{"formula": "the first transition state in the aqueous cleavage of the Si-O bond of Si(NH2)(OH)2-OSiH3 (a cluster model of silicon oxynitride) by OH⁻ with N(CH3)4⁺", "case": "3 further explicit waters, etchant at 1 mol/L, its parts already together, associative path; at this point: Si-O forms", "xc": "ωB97M-V/SMD//B3LYP-D4", "WBI of the Si–O bond to the leaving group": 0.64, "IAO charge on the central Si atom [e]": 1.84, "leaving-oxygen IAO charge [e]": -1.03, "Wiberg bond index (WBI) for the incipient Si–O bond": 0.20}
{"formula": "second intermediate in the aqueous cleavage of the Si-O bond of Si(OH)3-OH by water (helped by F⁻)", "case": "3 further explicit waters, etchant at 1 mol/L, associative path; at this point: adduct", "xc": "ωB97M-V/SMD//B3LYP-D4", "WBI of the Si–O bond to the leaving group": 0.35, "IAO charge on the central Si atom [e]": 1.87, "leaving-oxygen IAO charge [e]": -0.73}
{"formula": "intermediate in the aqueous cleavage of the Si-O bond of Si(OH)3-OH by OH⁻", "case": "4 further explicit waters, etchant at 1 mol/L, associative path; at this point: adduct", "xc": "ωB97M-V/SMD//B3LYP-D4", "WBI of the Si–O bond to the leaving group": 0.65, "IAO charge on the central Si atom [e]": 1.86, "leaving-oxygen IAO charge [e]": -0.90}
{"formula": "third transition state in the aqueous cleavage of the Si-O bond of Si-OH at a corner of the cube Si8O12, whose other corners bear H (a cluster model of SiO2) by water", "case": "3 further explicit waters, in pure water, associative path; at this point: 2 H transfers", "xc": "ωB97M-V/SMD//B3LYP-D4", "WBI of the Si–O bond to the leaving group": 0.53, "IAO charge on the central Si atom [e]": 1.87, "leaving-oxygen IAO charge [e]": -0.86}
{"formula": "intermediate in the aqueous cleavage of the Si-O bond of SiH2(SiH3)-OH (a cluster model of silicon) by acid hydrolysis with H3O⁺", "case": "3 further explicit waters, etchant at 1 mol/L, associative path; at this point: adduct", "xc": "ωB97M-V/SMD//B3LYP-D4", "WBI of the Si–O bond to the leaving group": 0.18, "IAO charge on the central Si atom [e]": 0.80, "leaving-oxygen IAO charge [e]": -0.73}
{"formula": "first transition state in the aqueous cleavage of the Si-O bond of Si(OH)3-OC(O)CH3 (a cluster model of deposited SiO2) by acid hydrolysis with H3O⁺", "case": "3 further explicit waters, etchant at 1 mol/L, associative path; at this point: Si-O forms", "xc": "ωB97M-V/SMD//B3LYP-D4", "WBI of the Si–O bond to the leaving group": 0.57, "IAO charge on the central Si atom [e]": 1.92, "leaving-oxygen IAO charge [e]": -0.67, "Wiberg bond index (WBI) for the incipient Si–O bond": 0.19}
{"formula": "the first transition state in the aqueous cleavage of the Si-O bond of Si(CH3)(OH)2-OSiH3 (a cluster model of a low-k organosilicate) by H3PO4", "case": "4 further explicit waters, etchant at 1 mol/L, associative path; at this point: Si-O forms", "xc": "ωB97M-V/SMD//B3LYP-D4", "WBI of the Si–O bond to the leaving group": 0.66, "IAO charge on the central Si atom [e]": 1.80, "leaving-oxygen IAO charge [e]": -1.03, "Wiberg bond index (WBI) for the incipient Si–O bond": 0.20}
{"formula": "TS2 for aqueous Si–O hydrolysis of SiH2(GeH3)-OH (SiGe cluster model) by H2O", "case": "3 further explicit waters, in pure water, associative path; at this point: Si-O breaks and 2 H transfers", "xc": "ωB97M-V/SMD//B3LYP-D4", "WBI of the Si–O bond to the leaving group": 0.47, "IAO charge on the central Si atom [e]": 0.94, "leaving-oxygen IAO charge [e]": -0.90}
{"formula": "INT3 for the aqueous F⁻ cleavage of the Si-O bond in the SiF3-OSi(OH)3 cluster model of SiO2", "case": "6 further explicit waters, etchant at 1 mol/L, associative path; at this point: adduct", "xc": "ωB97M-V/SMD//B3LYP-D4", "WBI of the Si–O bond to the leaving group": 0.55, "IAO charge on the central Si atom [e]": 1.95, "leaving-oxygen IAO charge [e]": -1.04}
{"formula": "the fifth transition state in the aqueous cleavage of the Si-O bond of SiF3-OSi(OH)3 (a cluster model of SiO2) by H3PO4", "case": "4 further explicit waters, etchant at 1 mol/L, associative path; at this point: Si-O breaks", "xc": "ωB97M-V/SMD//B3LYP-D4", "remark": "the vibrations don't confirm a saddle", "WBI of the Si–O bond to the leaving group": 0.07, "IAO charge on the central Si atom [e]": 2.01, "leaving-oxygen IAO charge [e]": -0.90}
{"formula": "second intermediate in the aqueous cleavage of the Si-O bond of Si(NH2)3-OSiH3 (a cluster model of silicon oxynitride) by F⁻ with NH4⁺", "case": "3 further explicit waters, etchant at 1 mol/L, its parts already together, associative path; at this point: adduct", "xc": "ωB97M-V/SMD//B3LYP-D4", "WBI of the Si–O bond to the leaving group": 0.66, "IAO charge on the central Si atom [e]": 1.79, "leaving-oxygen IAO charge [e]": -1.03}
{"formula": "the first intermediate in the aqueous cleavage of the Si-O bond of SiF3-OSi(OH)3 (a cluster model of SiO2) by water", "case": "2 further explicit waters, in pure water, associative path; at this point: adduct", "xc": "ωB97M-V/SMD//B3LYP-D4", "WBI of the Si–O bond to the leaving group": 0.71, "IAO charge on the central Si atom [e]": 2.05, "leaving-oxygen IAO charge [e]": -1.03}
{"formula": "third transition state in the aqueous cleavage of the Si-O bond of Si(OH)3-OH by water", "case": "6 further explicit waters, in pure water, associative path; at this point: Si-O breaks", "xc": "ωB97M-V/SMD//B3LYP-D4", "WBI of the Si–O bond to the leaving group": 0.27, "IAO charge on the central Si atom [e]": 1.89, "leaving-oxygen IAO charge [e]": -0.74}
{"formula": "fourth transition state in the aqueous cleavage of the Si-O bond of SiF3-OSiH3 (a cluster model of SiO2) by H2O2 (keeping its O-O bond)", "case": "3 further explicit waters, etchant at 1 mol/L, associative path; at this point: Si-O breaks", "xc": "ωB97M-V/SMD//B3LYP-D4", "WBI of the Si–O bond to the leaving group": 0.09, "IAO charge on the central Si atom [e]": 2.01, "leaving-oxygen IAO charge [e]": -0.90}
{"formula": "the second transition state in the aqueous cleavage of the Si-O bond of Si(NH2)2(OH)-OSiH3 (a cluster model of silicon oxynitride) by HF with HCl", "case": "3 further explicit waters, etchant at 1 mol/L, its parts already together, associative path; at this point: H transfer", "xc": "ωB97M-V/SMD//B3LYP-D4", "WBI of the Si–O bond to the leaving group": 0.69, "IAO charge on the central Si atom [e]": 1.87, "leaving-oxygen IAO charge [e]": -1.02}
{"formula": "the third transition state in the aqueous cleavage of the Si-O bond of Si(OH)2F-OSiH3 (a cluster model of SiO2) by HF", "case": "4 further explicit waters, etchant at 1 mol/L, associative path; at this point: Si-O breaks", "xc": "ωB97M-V/SMD//B3LYP-D4", "WBI of the Si–O bond to the leaving group": 0.24, "IAO charge on the central Si atom [e]": 2.00, "leaving-oxygen IAO charge [e]": -0.87}